Calculated properties

At the DFT-r2SCAN level, strontium tellurite (No. 14) shows a rigidity modulus of 28 GPa and an E of 71 GPa.